Calculated properties

formula  space group  functional  remark  calculated band-gap energy [eV]  measured
HoYSe2Br2  Pmm2  HSE06  4f levels left out  3.19  -
Ca2AlO3Cl  P4/nmm  HSE06  -  5.67  -
Sr2Mg12Al7  P-3  r2SCAN  -  0.00  -
FeNi4Ir2  C2/m  HSE06  -  0.00  -
Pt2Ge  Pnma  HSE06  -  0.00  -
Sr2Pd3AuGe4  P-4m2  r2SCAN  -  0.00  -
Cs3NaU2Se6  C2/m  HSE06  -  2.34  -
TlCu2SnBr8  P-1  HSE06  -  0.92  -
C13H12BrF3O2  P21  r²SCAN+rVV10  -  3.39  -
spinel ZFO  -  HSE06  -  2.84  optical gap 1.9 eV (spinel, indirect)
Mn22FeC6  Fm-3m  r2SCAN  -  0.00  -
lithium hexafluoromanganate(IV)  P-3m1  HSE06  -  5.13  -
C10H15NO3  P21  HSE06  -  6.08  -
YZrSn  P4/nmm  r2SCAN  -  0.00  -
Sr2AgMoO6  P21/c  HSE06  -  1.36  -
ThIBr3  C2/m  HSE06  -  3.89  -